Computed values

## alpha-cristobalite SiO₂ (101) surface carrying 4.9 × 10¹⁴ single silanols/cm², band of the Si-O stretch of OH bonded to Si (mixed with the bend of OH bonded to Si; motion of the slab's own bonds; 5 modes per cell) at the reacting site before the step O-H* + BCl3 → O-BCl2* + HCl, 1.6 nm² cell
r2SCAN+rVV10 results
mean length of the stretching bonds: 1.630 Å
Cartesian force constant between the bond's two atoms (along the bond): 26.4 eV/Å²
share of the named motion in the band: 51 %

## bare Ta(110), ordered monolayer of the phosphonic acid C7H9O3P (R-PO(OH)2 → RPO3H* + ½ H2, R = benzyl), 5.21 molecules per nm², 2 per cell
r2SCAN+rVV10 on rev-vdW-DF2 geometries results
remark: not checked against measurements
reaction energy per molecule (from the uncoated surface and the gas, negative if favourable): -3.17 eV
work function of the uncoated surface: 5.00 eV

## amorphous In-Ga-Zn-O (In:Ga:Zn = 2:3:1), O atom (neighbours Ga at 1.86 Å (which has 4 O), Ga at 2.09 Å (6 O), In at 2.22 Å (5 O), In at 2.33 Å (5 O); 3.44 Å from the defect) at an O vacancy holding one H (charge -1; as H on metal; the missing O was bonded to 2 In and 2 Ga; nearest metals Ga at 1.8 Å, In at 2.4 Å, Ga at 2.5 Å, In at 3.1 Å and In at 3.3 Å)
LAK on r2SCAN geometries results
remark: such values missed their lab check; a learned potential made the glass; it may ionize in a larger cell; metals trap two of the electrons, and in HSE06 such forms are almost never as stable as charge +1
quadrupole coupling C_Q of ¹⁷O: -2.74 MHz
field-gradient asymmetry η: 0.79

## aqueous oxidation of Si(OSiH₃)(OH)₂-CH₃ (low-k organosilicate cluster model) at its Si-C bond by HO₂⁻, 3 further explicit waters, etchant at 1 mol/L, multistep oxidation
ωB97M-V/SMD//B3LYP-D4 results
remark: this method missed its lab check; probably too high, as this functional overestimates saddles with a long O-O bond
gas-phase electronic part of the Gibbs energy barrier at 25 °C: 125.4 kJ/mol
continuum solvation part of the Gibbs energy barrier at 25 °C: 0.5 kJ/mol
zero-point part of the Gibbs energy barrier at 25 °C: -1.7 kJ/mol
thermal enthalpy part of the Gibbs energy barrier at 25 °C: -2.7 kJ/mol
entropic (-TΔS) part of the Gibbs energy barrier at 25 °C: 9.0 kJ/mol

## sapphire (aluminium oxide), nearest-neighbor Hf(Al)–Hᵢ pair, net spin 1 μB at charge -1 and 0 μB at charge -2, in a metastable form at charge -1
HISS results
remark: this method missed its lab check
transition level above valence band (-1/-2): 7.65 eV
transition level below conduction band (-1/-2): 1.80 eV

## amorphous In-Ga-Zn-O (In:Ga:Zn = 1:1:4), O atom (bonded to 1 In, 1 Ga and 2 Zn; 3.17 Å from the defect) at an O vacancy (charge 0; the missing O was bonded to 1 In and 3 Zn; nearest metals Zn at 1.5 Å, Zn at 1.6 Å, Zn at 1.6 Å, In at 2.4 Å and Zn at 3.6 Å)
r2SCAN meta-GGA results
remark: not checked against measurements; a learned potential made the glass; with the core hole its sign may differ
initial-state O 1s binding-energy shift (relative to its element's mean in the defect-free film): 0.43 eV
initial-state O 1s binding-energy shift (relative to the same atom without the defect): -0.07 eV

## Cu (Fm-3m), Be on Cu's site
RPBE on r2SCAN geometries results
remark: not checked against measurements
solution energy (against bulk Be): 0.12 eV

## a single Ti adatom on bare β-Mo2N(001)
transition-state theory on RPBE with rev-vdW-DF2's prefactor results
remark: the same calculation in r2SCAN+rVV10 missed its lab check on barriers
rate per path of hopping in the easiest direction (25 °C): 12000 s⁻¹
rate per path of hopping in the easiest direction (100 °C): 630000 s⁻¹
rate per path of hopping in the easiest direction (250 °C): 5.7e+07 s⁻¹
rate per path of hopping in the easiest direction (400 °C): 6.9e+08 s⁻¹

## bilayer of BiTeCl (Te-Bi-Cl from the bottom) sliding from AbC AcB to AbC BaC stacking, sites lettered from the bottom, anions in capitals
r2SCAN+rVV10 results
remark: not checked against measurements
magnitude of the electrostatic potential step across a lone BiTeCl layer on this lattice: 0.980 V
change in the electrostatic potential step (vacuum above minus below): 53.2 mV
switchable 2D polarization (half the magnitude of the change in the vertical dipole per area): 0.236 pC/m
interlayer binding energy (in AbC BaC stacking): 13.08 meV/Å²
sliding barrier (out of AbC BaC stacking): 25.60 meV per unit cell
sliding barrier per area (out of AbC BaC stacking): 1.639 meV/Å²

## amorphous In-Ga-Zn-O (In:Ga:Zn = 2:1:2), O atom (bonded to 2 Ga and 2 Zn; 3.22 Å from the defect) at an O vacancy holding one H (charge +1; as H on metal; the missing O was bonded to 2 In and 1 Zn; nearest metals In at 2.1 Å, Zn at 2.5 Å, Zn at 2.6 Å, In at 2.7 Å and Zn at 3.2 Å)
r2SCAN meta-GGA results
remark: such values missed their lab check; a learned potential made the glass
quadrupole coupling C_Q of ¹⁷O: 1.74 MHz
field-gradient asymmetry η: 0.26

## O vacancy near the interfaces of Al₂O₃ over SiO₂ on Si(001), 0.9 Å into the amorphous SiO2 from interface 4, the lower (001) face of Si against SiO2, at a site bonded to 2 Si
r2SCAN meta-GGA results
remark: one site in one model; includes a wider rearrangement of the stack; not converged with the cell's size; the same calculation in HSE06 missed its lab check
effective correlation energy U (charge +1): -2.24 eV

## trimolybdenum silicide (Pm3̄n), freestanding 1.41 nm thick membrane with (100) surface orientation, made, 11 atomic layers, both faces Mo/Si-terminated
RPBE on rescaled r2SCAN geometries results
density of states at the Fermi level: 0.710 states/(eV atom)

## h-boron nitride (P6₃/mmc), nearest-neighbor C(N)–Si(B) pair, at the measured lattice, charge +1, spin 1/2, about Cs symmetry, nucleus: N with 3 B at 1.43 to 1.46 Å, 2.47 Å from the atom with the most spin, mean of 2 alike
r2SCAN on HSE06 geometries results
remark: in a test radical the isotropic part was over 25% off the all-electron value
isotropic ¹⁴N hyperfine coupling a: 3.89 MHz
axial ¹⁴N hyperfine coupling b (A∥ = a + 2b): 2.09 MHz

## bare Pt(111), O atom (in C12H9Co2O6; bonded to C; O-C 1.14 Å; one of 2 alike) of reacted dicobalt hexacarbonyl tert-butylacetylene (split into C12H9Co2O6 (on Pt) and H (on Pt)), coverage 0.94 per nm²
r2SCAN ΔSCF on r2SCAN+rVV10 geometries results
remark: not checked against measurements; other products may be lower
initial-state part of the O 1s shift (relative to O bonded to C in gaseous CCTBA, after adding the adsorbate-free surface's work function): 0.72 eV

## orthorhombic (Pca2_1) Hf₀.₅Zr₀.₅O₂(001) ferroelectric capacitor with Mo(110) electrodes at zero bias, 8 cation planes thick, ordered alloy, bcc Mo strained to fit the film, abrupt single-domain model, polarization counted from cubic fluorite, with Ti in place of the metal of the electrode's first plane at its top interface, polarized away from the top interface
PBEsol on r2SCAN+rVV10 geometries results
remark: not checked against measurements
shift of the top interface's electron barrier from the unmodified interface's: -0.44 eV

## Hf (P63/mmc), (10-11) surface, 17.0 Å slab, relaxed in the 1×1 cell, cut between atomic planes 2.02 Å apart
r2SCAN meta-GGA results
remark: r2SCAN probably overstates the clean faces' magnetism
work function: 4.13 eV
lab value: Hf (β, Im-3m): work function 3.53 eV

## (2×1) phase of H-covered Ge(001), reaction Si(SiH3)4(g) + H* → Si(SiH3)3* + SiH4(g) (exchange with a surface group; the two bonds swap partners) at a surface Ge atom, 2.56 nm² cell
r2SCAN+rVV10 results
zero-point correction to the adsorption energy before reaction: 0.01 eV
zero-point correction to the reaction energy (from the separated reactants to the separated products): -0.03 eV

## gas-phase reaction Hf(CH3O)3Cp + cyclo[NHSiH2NHSiH2] → Hf(NHSiH2NHSiH2OCH3)(CH3O)2Cp, second reactant: a molecular model of a silazane ring of two Si; surface modeled: silicon nitride
ωB97X-D3(BJ) results
remark: the new group bends back onto the metal, which a surface may not allow
Hirshfeld charge on the Hf in the product: 0.68 e
Hirshfeld charge on the Si at the reaction site in the product: 0.41 e

## elementary step MoF₆* → MoF₅* + F* on F-covered Mo(110) with 10.7 preadsorbed F atoms per nm², 1.12 nm² cell
optB88-vdW//rev-vdW-DF2 results
remark: this method puts whole depositions too far uphill; the layer rearranges into a higher form than its reference, and a lower one may exist; an adsorbed state may be short-lived; it may split as it lands; the layer has a lower arrangement that the search missed
reaction energy (each species adsorbed separately): -0.99 eV

## interstitial H defect in the near-interface region of an amorphous Al₂O₃/bixbyite In₂O₃(001) stack, 0.6 Å into the amorphous Al2O3 from interface 2, bonded to 1 O at charge +1, bonded to 2 Al at charge -1
HSE06 hybrid DFT results
remark: one site in one model; this method missed its lab check
isotropic H-1 hyperfine coupling of the atom with the most spin (charge state 0): 1280.2 MHz

## amorphous In-Ga-Zn-O (In:Ga:Zn = 1:3:6), In atom (bonded to 5 O; 3.82 Å from the defect) at interstitial H (charge -1; as H on metal; nearest metals Zn at 1.7 Å, Zn at 1.8 Å, Zn at 1.9 Å, Zn at 2.4 Å and Ga at 3.1 Å)
HSE06 on r2SCAN geometries results
remark: such values missed their lab check, which had only other elements; a learned potential made the glass; usually not the lowest form at this charge; includes a lasting rearrangement of the glass
quadrupole coupling C_Q of ¹¹⁵In: -401 MHz

## TaF₅···PH₃ precursor complex on the gas-phase protolysis pathway to Ta(PH₂)F₄ + HF, singlet
ωB97M-V//ωB97X-D3(BJ) results
remark: not checked against measurements
enthalpy at 298 K relative to the separated reactants: -56.2 kJ/mol

## β-ZrF₄(100) decorated with a single ZrF₄ unit, reaction Zr(CH3COO)3* + F* → ZrF(CH3COO)3(g) at the added Zr atom (originally bonded to 6 F), 1.54 nm² cell
r2SCAN+rVV10 results
remark: not checked against measurements; crowded by its periodic images
desorption energy of the etch product: 3.67 eV

## monolayer NbOI₂ in the NbOI₂-type structure, at +2% strain along the halogen-bridged axis with the other axis held, in a form with the cell's two metals shifted opposite ways, on the polar form's lattice
r2SCAN meta-GGA results
remark: not checked against measurements
energy relative to the polar form: 4.97 meV per 8-atom cell

## TaN(001)–amorphous Al₂O₃–TaN(001) junction with O added at an areal density of 4.8 nm⁻², N atom (bonded to 6 Ta at 2.17 to 2.29 Å; bonded to the added Ta; in the electrode's outer plane) at Ta on Al's site (2.4 Å into the amorphous Al2O3 from the electrode's outer plane) in a stack
PBEsol ΔSCF on r2SCAN geometries results
remark: atoms' shifts narrowly missed their lab check; one small model of the interface; the stack has a lower, rebuilt form
core-level N 1s binding-energy shift (relative to the same atom without the defect): -0.11 eV
initial-state part of the N 1s shift (relative to the same atom without the defect): -0.09 eV
final-state (screening) part of the N 1s shift (relative to the same atom without the defect): -0.02 eV

## a-In-Zn-O (cation ratio In:Zn = 2:1), Zn atom (neighbours O at 1.99, 2.00 and 2.02 Å; H at 1.67 Å; nearest metal Zn at 3.02 Å; 1.67 Å from the defect) at interstitial H (charge -1; as H on metal; nearest metals Zn at 1.7 Å, In at 2.0 Å, Zn at 2.5 Å, In at 3.1 Å and In at 3.3 Å)
HSE06 ΔSCF on r2SCAN geometries results
remark: not checked against measurements; a learned potential made the glass; usually not the lowest form at this charge; includes a lasting rearrangement of the glass; without the cell's charged background, about 0.2 eV higher per unit of positive charge
core-level Zn 2p binding-energy shift (relative to its element's mean in the defect-free film): -0.02 eV

## beta-Ga2O3, Ga-site Tc, charge +1, spin 3/2, on the Ga site with 6 O at a mean 2.00 Å, about Cs symmetry, nucleus: Ga with 4 O at 1.82 to 1.86 Å, 3.38 Å from the atom with the most spin, mean of 2 alike, the lower in isotropic coupling's size of 2 such
DD-PBE0 on HSE06 geometries results
quadrupole coupling eQVzz/h of ⁶⁹Ga: -20.6 MHz
net spin on the atom (in its Voronoi cell): 0.004 electrons

## a-In-Ga-O (cation ratio In:Ga = 3:1), O atom (neighbours In at 2.10 Å (which has 4 O), In at 2.17 Å (4 O), In at 2.18 Å (6 O), In at 2.25 Å (7 O); 2.7 Å from the defect) at an O vacancy (charge 0; the missing O was bonded to 4 In; nearest metals In at 1.7 Å, In at 2.2 Å, In at 2.4 Å, In at 2.8 Å and In at 3.3 Å)
r2SCAN meta-GGA results
remark: such values missed their lab check; a learned potential made the glass; it may ionize in a larger cell
quadrupole coupling C_Q of ¹⁷O: 1.17 MHz
field-gradient asymmetry η: 0.60

## low-density non-crystalline InGaZnO₄ (mass density 5.24 g/cm³), In atom (with a share of the trapped electrons; neighbours O at 2.16, 2.29, 2.30 and 2.50 Å; nearest metal In at 2.84 Å; 1.77 Å from the defect) at an O vacancy holding one H (charge -1; as H on metal; the missing O was bonded to 2 In and 1 Zn; nearest metals In at 1.5 Å, In at 1.8 Å, Zn at 2.1 Å, Ga at 3.3 Å and Zn at 3.5 Å)
r2SCAN meta-GGA results
remark: a learned potential made the glass; it may ionize in a larger cell; metals trap two of the electrons, and in HSE06 such forms are almost never as stable as charge +1
gain of s electrons in the atom's sphere (relative to the same atom without the defect): 0.24

## a-In-Zn-O (cation ratio In:Zn = 1:5), H atom (neighbours Zn at 1.62 Å (which has 3 O), Zn at 1.87 Å (4 O), Zn at 2.05 Å (4 O); nearest O at 2.69 and 2.72 Å) at interstitial H (charge -1; as H on metal; nearest metals Zn at 1.6 Å, Zn at 1.9 Å, Zn at 2.1 Å, Zn at 3.0 Å and Zn at 3.1 Å)
HSE06 on r2SCAN geometries results
remark: such values missed their lab check, which had only other elements; a learned potential made the glass; usually not the lowest form at this charge
quadrupole coupling C_Q of ²H: 0.058 MHz
field-gradient asymmetry η: 0.58

## a-La₂O₃/a-SiO₂ interface with a nearby oxygen vacancy, 2.4 Å into the amorphous La2O3 from interface 1, at a site bonded to 3 La
HSE06 hybrid DFT results
remark: one site in one model; this method missed its lab check
isotropic La-139 hyperfine coupling of the atom with the most spin (charge state -1): 127.1 MHz

## β-Si3N4(10-10) with 4.5 NH2 and 4.5 NH per nm², after replacing 4.5 NH2 per nm² by F, reaction NH2(surface) + HF(g) → F(surface) + NH3(g), 1.32 nm² cell
r2SCAN+rVV10 results
remark: not checked against measurements
mean reaction energy (from zero up to this coverage): -1.03 eV
mean reaction energy (from 3.0 per nm² up to this coverage): -0.92 eV